Simulation summary

InAlGa₂TeSe₃ in Cm, +1.6% biaxial strain in the (100) plane, other dimensions held by rVV10 → E(ε) − E(0) 3.913 meV per atom, average in-plane stress (tensile positive) 1.320 GPa